DFT results

MACE-MPA-0 (machine-learned potential) predicts that BiNa7O6 in #146 (remark: without LO-TO splitting) has a highest optical phonon frequency at Γ of 533 1/cm.
PET-MAD-S 1.6+D3(BJ) (machine-learned potential) gives Ga5P3As2 in Imm2 (remark: without LO-TO splitting) a highest optical phonon frequency at Γ of 376 1/cm.
DFT (PBEsol) predicts that IrRu3Sc2 in #166 (remark: without LO-TO splitting) has a highest optical phonon frequency at Γ of 300 1/cm.
DFT (r2SCAN) predicts that KCd2InSe4 in I-42m (remark: without LO-TO splitting) has a highest optical phonon frequency at Γ of 218 1/cm.
hybrid DFT (HSE06) gives AlCu5 in #216 (remark: without LO-TO splitting) a highest optical phonon frequency at Γ of 364 1/cm.
r2SCAN+D3(BJ) gives TiSe2 in #160 (remark: without LO-TO splitting) a highest optical phonon frequency at Γ of 309 1/cm.
Measurements on unstrained CaWO4 (scheelite, I41/a) find a highest zone-centre phonon of 912 cm⁻¹ (single crystal, Raman, Ag mode). DFT (PBEsol) gives CaWO4 in P2/c (+1.6% biaxial strain in the (100) plane) (remark: without LO-TO splitting) a highest optical phonon frequency at Γ of 887 1/cm.
PET-OMat-S (machine-learned potential) predicts that In3Al2P2Sb3 in R3m (-1.5% uniaxial strain along [1-100]) (remark: without LO-TO splitting) has a highest optical phonon frequency at Γ of 398 1/cm.
r2SCAN+rVV10 predicts that ordered Hf0.2Ti0.8S2 in #12 (+1.6% biaxial strain parallel to (001)) (remark: without LO-TO splitting) has a highest optical phonon frequency at Γ of 368 1/cm.
PET-OMat-S (machine-learned potential) gives MgZrIrTl in F-43m (remark: without LO-TO splitting) a highest optical phonon frequency at Γ of 266 1/cm.
DFT (r2SCAN) gives Al2AgAsSe2 in #119 (remark: without LO-TO splitting) a highest optical phonon frequency at Γ of 405 1/cm.
hybrid DFT (HSE06) predicts that AuSbAs in P3m1 (remark: without LO-TO splitting) has a highest optical phonon frequency at Γ of 145 1/cm.